Simulation summary

formula & space group & method & electronic density of states near the Fermi level (within about 0.4 eV) [states/eV per atom] \\
\hline
orthorhombic MgScZr₂ intermetallic & Pmm2, No. 25 & DFT (LDA) & 1.148 \\